Calculated properties

Task: estimate the DFT-r2SCAN result for BrCdClFK (P1, #1).
Answer: energy relative to the Pm order with 57% unlike pairs 0.271 meV/atom